DFT results

Within r²SCAN molecular dynamics, one impact of a neutral 5 eV O atom on free monolayer of h-BN (incident along the normal, aimed at a point 0.1 Å from the highest B atom, on a line that passes 0.10 Å from B at the top and 1.38 Å from N at the top, slab at 0 K) (remark: one trajectory, not a mean) is found to have an O projectile depth at deepest penetration (from the topmost host atom, positive downward) of -1.16 angstrom, a minimum projectile–B separation during the impact of 1.12 angstrom and a minimum projectile–N separation during the impact of 1.87 angstrom.